Calculated properties

At the HSE06 level, cubic PdAl₂ (Fm3̄m, no. 225) shows a density of electronic states g(E) within roughly 0.2 eV on either side of the Fermi level of 0.319 states/eV per atom and an average band velocity magnitude at EF of 12.89 10⁵ m/s.

At the LDA level, cubic CuPd₂In (Fm3̄m, no. 225) (using the HfPd₂In cell parameters) shows a density of electronic states g(E) within roughly 0.2 eV on either side of the Fermi level of 0.444 states/eV per atom and an average band velocity magnitude at EF of 7.592 10⁵ m/s.

At the PBEsol level, HfNbMo2 (Pm) (on the lattice of TiNbMo2) shows a density of electronic states g(E) within roughly 0.2 eV on either side of the Fermi level of 0.907 states/eV per atom, an average band velocity magnitude at EF of 4.774 10⁵ m/s, an intraband plasma frequency ωp (isotropic average) of 7.383 eV and an orientation-averaged ρλ product of 5.981 10⁻¹⁶ Ω m².

At the LDA level, rhombohedral NaLi₂Bi (R3m, no. 160) shows an E_form of -0.5 eV/atom.